{"compound": "La1 O1 P1 Zn1", "space_group": "R-3m", "system": "[11-20] axis strained uniaxially by -3%", "method": "PBEsol", "remark": "without LO-TO splitting", "maximum zone-center phonon frequency (no LO-TO splitting) [cm⁻¹]": 407}
{"compound": "Be1 Cd1 S1 Se1", "space_group": "Pmn21", "system": "under biaxial strain of +2.4% in the (001) plane, other dimensions fixed", "method": "PBEsol", "elastic strain energy [meV per atom]": 11.51, "mean in-plane stress σ∥ (positive = tensile) [GPa]": 3.586}
{"compound": "Ag2 Sb1 Ti1", "space_group": "P4/mmm", "system": "using the TiCu2Sb cell parameters", "method": "HSE06", "density of states N(E) averaged over approximately EF ± 0.2 eV [states/eV per atom]": 0.341, "average vF [10⁵ m/s]": 5.846}
{"compound": "Pt1 Se2 Te2 Zr1", "space_group": "P3m1", "system": "[11-20] axis strained uniaxially by +0.75%", "method": "LDA", "computed VBM–CBM gap [eV]": 0.0}
{"compound": "Cd2 Cu2 Hg1 S5", "space_group": "R3m", "method": "r2SCAN", "atomic volume [A^3/atom]": 22}
{"compound": "Ga1 In1 Se3 Te1 Zn1", "space_group": "P1", "method": "HSE12", "computed VBM–CBM gap [eV]": 2.2}
{"compound": "ordered Ta0.5Nb0.5", "space_group": "Fd-3m", "method": "BEEF-vdW", "E_form [eV/atom]": 0.0}
{"compound": "ordered Mg0.5Zn0.5Pd", "space_group": "P4/mmm", "method": "PBEsol", "intrinsic resistivity at 300 K [micro-ohm cm]": 4}
{"compound": "In2CdF4", "space_group": "I4/mmm", "system": "+1.2% biaxial strain in the (001) plane", "method": "LDA", "computed VBM–CBM gap [eV]": 1.0}
{"compound": "Mg2 S3 Sr1", "space_group": "P-3m1", "method": "PBEsol on HSE06 bands with spin–orbit coupling", "mean mobility of electrons over crystal directions at 300 K [cm²/(V s)]": 53.51, "electron mobility (⊥ c, 300 K) [cm²/(V s)]": 55.58, "electron mobility parallel to c at 300 K [cm²/(V s)]": 49.37, "μp at 300 K (isotropic average) [cm²/(V s)]": 34.30, "hole mobility in the ab plane at 300 K [cm²/(V s)]": 20.27, "c-axis hole mobility at 300 K [cm²/(V s)]": 62.35}
{"compound": "Ag1 Al2 I1 S3", "space_group": "Cm", "system": "using the AgGa2S3I cell parameters", "method": "HSE06", "computed VBM–CBM gap [eV]": 2.8}
{"compound": "cubic barium zirconate", "space_group": "Pm-3m", "system": "+2% strain along [001], no Poisson relaxation", "method": "r2SCAN", "elastic strain energy [meV per atom]": 5.529, "uniaxial stress (tension positive) [GPa]": 5.746}